We ran r2SCAN+rVV10 on the reaction O-H* + HfCl4 → O-HfCl3* + HCl at a full inhibitor layer of (dimethylamino)trimethylsilane (bound by SiMe3(NMe2) + H* → SiC3H9* + C2H7N; 2.5 per nm²) on amorphous HfO$_2$ surface with an OH density of 6.7 nm⁻² (1.19 nm² supercell) (remark: not checked against measurements; one patch of a glass that a learned potential made) and found that its energy of the transition state with respect to the separated reactants is -0.29 eV, its transition-state energy relative to the adsorbed state is 0.98 eV, its TS energy on the inhibited surface relative to that on the uninhibited surface, each at its best site is 1.36 eV, its reaction energy with the products still adsorbed, referenced to the separated reactants is -0.53 eV and its reaction energy from the separated reactants to the separated products is -0.33 eV. We ran rev-vdW-DF2//r2SCAN+rVV10 on the reaction O-H* + MoO2Cl2 → O-MoO2Cl* + HCl at a full inhibitor layer of acetic acid (bound by AcOH + OH* → C2H3O2* + H2O; 3.4 per nm²) on amorphous SiO$_2$ surface with an OH density of 4.1 nm⁻² (1.45 nm² supercell) (remark: not checked against measurements; one patch of a glass that a learned potential made; the slab has a lower form) and found that its energy of the transition state with respect to the separated reactants is 0.79 eV, its transition-state energy relative to the adsorbed state is 1.40 eV, its reaction energy with the products still adsorbed, referenced to the separated reactants is 0.14 eV and its reaction energy from the separated reactants to the separated products is 0.49 eV.